Compound	System	Method	Remark	Result
alpha-Al₂O₃	Al-site Ca complexed with Al-site Ca, charge -1, spin 1/2, about C1 symmetry, nucleus: O with 4 Al at 1.85 to 1.97 Å, 4.96 Å from the atom with the most spin	PBEsol on HSE06 geometries	-	Fermi contact hyperfine coupling a_iso of ¹⁷O -2.12 MHz; A_dip(¹⁷O) (A∥ = A_iso + 2A_dip) -3.94 MHz; electric quadrupole interaction constant eQV_zz/h of O-17 2.09 MHz; N↑ − N↓ in the atom's Voronoi cell 0.023 electrons
amorphous In-Ga-Zn oxide (In:Ga:Zn = 1:3:6)	Ga atom (bonded to 4 O; 3.42 Å from the defect) at an O vacancy (charge +2; the missing O was bonded to 1 In, 1 Ga and 2 Zn; nearest metals Ga at 2.2 Å, Zn at 2.2 Å, Zn at 2.3 Å, In at 2.5 Å and Zn at 2.9 Å)	r2SCAN	such values missed their lab check; a learned potential made the glass	C_Q (e²qQ/h) of ⁷¹Ga 10.4 MHz; quadrupolar asymmetry parameter ηQ 0.57